Q: What does CCSD(T)//ωB97X-D3(BJ) give for the gas-phase dissociative ionization e⁻ + C6H5Cl → Ph⁺ + Cl + 2 e⁻ (parent molecule: chlorobenzene)?
A: The reaction threshold energy from thermochemistry at 0 K is 12.35 eV.

Task: estimate the HSE06 result for O_i in a-In-Ga-O (In:Ga = 2:1) (at a site where it rests at charge 0 as a peroxide ion, with O bonded to Ga at 2.14 Å, In at 2.24 Å, In at 2.44 Å, and O bonded to Ga at 2.05 Å, In at 2.23 Å, In at 2.40 Å, In at 2.63 Å) (remark: a learned potential made the glass; not checked against measurements, and a related check on crystals missed; one site in one model).
Answer: (2-/0) level relative to the valence band maximum 1.31 eV

Task: estimate the rev-vdW-DF2 result for F atom adsorbed on Ru(0001) at an O precoverage of 11.8 nm⁻² (lateral cell area: 1.02 nm²).
Answer: net adsorbate charge (Bader partitioning of the electron density) -0.57 e, change in surface work function after adsorption 0.35 eV and largest harmonic frequency of the adsorbed species 509 cm-1

Q: What does r²SCAN give for Pca2₁ HfO2 with 6.25% Ca on cation sites, compensated by vacancies on 3.12% of O sites ((001) film, -2% biaxial strain, Hf30Ca2O62 SQS cell, single domain, axis 1 = long axis, axis 3 ∥ P (fluorite reference)) (remark: not checked against measurements)?
A: The elastic stiffness C44 is 92 GPa, the elastic stiffness C55 is 88 GPa and the elastic stiffness C66 is 127 GPa.